Computed values

* WO2Cl2 (space group Pmc21): r2SCAN+D4 step in the vacuum level across a free layer 0.00 eV